{"formula": "ZnSe", "sg": "Fm-3m", "xc": "v2-sregTM", "density of states within about 0.4 eV of the Fermi level [states/eV per atom]": 0.314}
{"formula": "ordered Mo0.25W0.75", "sg": "Immm", "xc": "MS0", "density of states within about 0.4 eV of the Fermi level [states/eV per atom]": 0.494}
{"formula": "TiVN2", "sg": "R-3m", "case": "1 + 1 superlattice", "xc": "LDA", "density of states within about 0.4 eV of the Fermi level [states/eV per atom]": 0.593}
{"formula": "ZrTiSi", "sg": "P4/nmm", "case": "1 + 1 superlattice", "xc": "WC", "density of states within about 0.4 eV of the Fermi level [states/eV per atom]": 0.853}
{"formula": "Ti2RuIr", "sg": "Fm-3m", "xc": "optB88-vdW", "density of states within about 0.4 eV of the Fermi level [states/eV per atom]": 1.229}
{"formula": "LaAgPb", "sg": "P63mc", "xc": "HISS", "density of states within about 0.4 eV of the Fermi level [states/eV per atom]": 0.154}
{"formula": "Zr4CuZnGa2", "sg": "R-3m", "xc": "optB88-vdW", "density of states within about 0.4 eV of the Fermi level [states/eV per atom]": 0.717}
{"formula": "NpGa2", "sg": "P6/mmm", "xc": "LDA", "density of states within about 0.4 eV of the Fermi level [states/eV per atom]": 1.760, "spin polarisation near the Fermi level [%]": 32.05, "largest spin moment on one atom [μB]": 3.319}
{"formula": "Ti6AgAu", "sg": "F4_132", "case": "2 + 2 superlattice", "xc": "r²SCAN", "density of states within about 0.4 eV of the Fermi level [states/eV per atom]": 1.072}
{"formula": "NbMo4", "sg": "I4/m", "xc": "SG4", "density of states within about 0.4 eV of the Fermi level [states/eV per atom]": 0.535}
{"formula": "IrRh2Ga3", "sg": "P4/mmm", "xc": "r2SCAN-L", "density of states within about 0.4 eV of the Fermi level [states/eV per atom]": 0.423}
{"formula": "W2Ag2CuAl3", "sg": "P4mm", "xc": "GGA-PBEsol", "remark": "doubtful: the average over energy may be far from the value at the Fermi level itself, and can even change the other way", "density of states within about 0.4 eV of the Fermi level [states/eV per atom]": 0.601}
{"formula": "MnSeS", "sg": "P3m1", "case": "1 + 1 superlattice", "xc": "LDA (VWN)", "density of states within about 0.4 eV of the Fermi level [states/eV per atom]": 0.578, "spin polarisation near the Fermi level [%]": -31.54, "largest spin moment on one atom [μB]": 2.778}
{"formula": "Ni3HgAlGa", "sg": "Pmmm", "case": "1 + 1 superlattice", "xc": "v2-sregTM", "density of states within about 0.4 eV of the Fermi level [states/eV per atom]": 0.477}
{"formula": "ordered YSn0.5Ge0.5", "sg": "C2/m", "case": "4 + 4 superlattice", "xc": "HISS", "density of states within about 0.4 eV of the Fermi level [states/eV per atom]": 0.399}
{"formula": "TiTaMo4", "sg": "F-43m", "xc": "r²SCAN", "density of states within about 0.4 eV of the Fermi level [states/eV per atom]": 0.710}
{"formula": "Hf2OsAl3", "sg": "P6_3/mmc", "xc": "GGA-PBEsol", "density of states within about 0.4 eV of the Fermi level [states/eV per atom]": 0.640}
{"formula": "InGaNAs", "sg": "P3m1", "xc": "r²SCAN", "density of states within about 0.4 eV of the Fermi level [states/eV per atom]": 0.079}
{"formula": "Mg2YAg", "sg": "F-43m", "xc": "HSE06", "density of states within about 0.4 eV of the Fermi level [states/eV per atom]": 0.509}
{"formula": "MoPtPd", "sg": "Imm2", "xc": "MS-B86bl", "density of states within about 0.4 eV of the Fermi level [states/eV per atom]": 0.610}
{"formula": "BaSrMgZnN", "sg": "Pmmm", "case": "1 + 1 superlattice", "xc": "GGA-PBEsol", "density of states within about 0.4 eV of the Fermi level [states/eV per atom]": 0.643, "highest zone-centre vibration of the computed cell [cm⁻¹]": 583.5}
{"formula": "Cu6InSn", "sg": "P4/mmm", "case": "1 + 1 superlattice", "xc": "LDA", "density of states within about 0.4 eV of the Fermi level [states/eV per atom]": 0.283}
{"formula": "ordered Ta0.5Nb0.5Al3", "sg": "P4/nmm", "case": "2 + 2 superlattice", "xc": "WC", "density of states within about 0.4 eV of the Fermi level [states/eV per atom]": 0.169}
{"formula": "CdHgSe2", "sg": "P4/nmm", "case": "4 + 4 superlattice", "xc": "r²SCAN", "density of states within about 0.4 eV of the Fermi level [states/eV per atom]": 0.374}